{"compound": "Rb3CrTe4", "space_group": "I-43m", "system": "-0.5% biaxial strain in the (001) plane", "method": "r2SCAN meta-GGA", "total magnetic moment per atom [Bohr magnetons per atom]": 0.12}
{"compound": "CaLa₂RhO₆ (calcium lanthanum rhodium oxide)", "space_group": "R-3", "system": "(0001) biaxial strain, ε = -1.5%", "method": "HSE06 hybrid DFT", "total magnetic moment per atom [Bohr magnetons per atom]": 0.10}
{"compound": "Fe2Pt3Co2", "space_group": "C2/m", "method": "HSE06 hybrid DFT", "remark": "doubtful: the cell isn't fully relaxed", "total magnetic moment per atom [Bohr magnetons per atom]": 1.73}
{"compound": "intermetallic Co₅Cu₂Ag₇", "space_group": "P4/mmm", "method": "BEEF-vdW", "total magnetic moment per atom [Bohr magnetons per atom]": 0.60}
{"compound": "Fe2Co4AlGe", "space_group": "P4/nmm", "method": "DFT (PBEsol)", "total magnetic moment per atom [Bohr magnetons per atom]": 1.32}
{"compound": "FeGaI₆ (iron gallium iodide)", "space_group": "Cm", "system": "at 1 GPa", "method": "rev-vdW-DF2", "total magnetic moment per atom [Bohr magnetons per atom]": 0.62}
{"compound": "FeIr2Co", "space_group": "Pmmn", "system": "+2% biaxial strain in the (001) plane, other dimensions held", "method": "MS-B86bl", "total magnetic moment per atom [Bohr magnetons per atom]": 0.91}
{"compound": "intermetallic IrNi₅", "space_group": "C2/m", "system": "+0.8% strain applied along the [001] axis", "method": "DFT (PBEsol)", "total magnetic moment per atom [Bohr magnetons per atom]": 0.50}
{"compound": "intermetallic Co₃Pt₂Pd₅", "space_group": "P4/mmm", "method": "HSE06 hybrid DFT", "total magnetic moment per atom [Bohr magnetons per atom]": 0.86}
{"compound": "intermetallic Co₅Ni₃Cu₂", "space_group": "Amm2", "method": "optPBE-vdW", "total magnetic moment per atom [Bohr magnetons per atom]": 0.99}
{"compound": "intermetallic CoCu", "space_group": "P3m1", "system": "at 2 GPa", "method": "DFT-LDA", "total magnetic moment per atom [Bohr magnetons per atom]": 0.75}
{"compound": "Ba₆Ni₅O₁₅ (barium nickel oxide)", "space_group": "R32", "method": "optB86b-vdW+U", "total magnetic moment per atom [Bohr magnetons per atom]": 0.08}
{"compound": "cesium plutonyl chloride", "space_group": "C2/m", "method": "r2SCAN meta-GGA", "total magnetic moment per atom [Bohr magnetons per atom]": 0.22}
{"compound": "VSnSe₃Te", "space_group": "Cm", "method": "OFR2", "total magnetic moment per atom [Bohr magnetons per atom]": 0.22}
{"compound": "VMo₂TaO₈ (vanadium molybdenum tantalum oxide)", "space_group": "P3m1", "method": "r2SCAN+rVV10", "total magnetic moment per atom [Bohr magnetons per atom]": 0.14}
{"compound": "intermetallic Mn₄FePtNi₄", "space_group": "P4mm", "system": "(001) biaxial strain, ε = +0.8%", "method": "HSE06 hybrid DFT", "total magnetic moment per atom [Bohr magnetons per atom]": 2.32}
{"compound": "CrOF₂", "space_group": "P4/mmm", "method": "AM05", "remark": "not the ground state", "total magnetic moment per atom [Bohr magnetons per atom]": 0.50}
{"compound": "Fe₆CoSi (iron cobalt silicide)", "space_group": "P4/mmm", "method": "r2SCAN meta-GGA", "total magnetic moment per atom [Bohr magnetons per atom]": 2.04}
{"compound": "NiAlAsSe", "space_group": "R3m", "system": "in the unit cell of ZnAlAsSe", "method": "HSE06 hybrid DFT", "remark": "doubtful", "total magnetic moment per atom [Bohr magnetons per atom]": 0.40}
{"compound": "ordered MnP₀.₂₅As₀.₇₅", "space_group": "Pm", "system": "+3.6% axial strain along [001] at fixed cross-section", "method": "r2SCAN meta-GGA", "total magnetic moment per atom [Bohr magnetons per atom]": 1.14}
{"compound": "Fe2PtPdNi4", "space_group": "Pmm2", "method": "WC", "total magnetic moment per atom [Bohr magnetons per atom]": 1.17}
{"compound": "Fe₉Ge (iron germanide)", "space_group": "C2/m", "system": "+0.8% strain applied along the [001] axis", "method": "DFT (PBEsol)", "total magnetic moment per atom [Bohr magnetons per atom]": 2.00}
{"compound": "Ti₃VS₆ (titanium vanadium sulfide)", "space_group": "R-3", "method": "DFT (PBEsol)", "total magnetic moment per atom [Bohr magnetons per atom]": 0.18}
{"compound": "intermetallic TiCo₄Pt", "space_group": "F-43m", "method": "revTPSS", "remark": "doubtful", "total magnetic moment per atom [Bohr magnetons per atom]": 0.97}